When AlGaScN$_{3}$ (space group Cc) is calculated with SevenNet-0+D3(BJ) (machine-learned potential), the bulk modulus is 175 GPa.